Simulation summary

Crystal, Space group, Case, Functional, Remark, Result
rhombohedral IrNi3Y2, R-3m, "point defect Co_{Ir}, 1 in 4", HSE06, doubtful: it includes the strain energy of another functional's geometry, substitution energy E_sub 1.2 eV
tetragonal GdPt2Si2, P4/nmm, "(100) face, 8.3 Å film", HSE06, -, workfunction 4.3 eV
monoclinic BiS12Sb7, Pm, -, TPSS, -, calculated band gap 1.4 eV
L12 Co3Ta, -, "point defect W_{Ta}, 1 in 8", r2SCAN, -, density of states within about 0.4 eV of the Fermi energy 0.783 states/eV per atom